Computed values

RhTeI (space group P21/m) by r²SCAN+rVV10 shifted to the HSE06 gap -> refractive index at 589 nm (at 10° from c) 3.32, refractive index at 589 nm (at 12° from a) 4.69, refractive index at 589 nm (along b) 4.86
YCrS3 (space group Pnma) by r²SCAN shifted to the HSE06 gap -> refractive index at 589 nm (along a) 3.12, refractive index at 589 nm (along b) 3.13, refractive index at 589 nm (along c) 3.23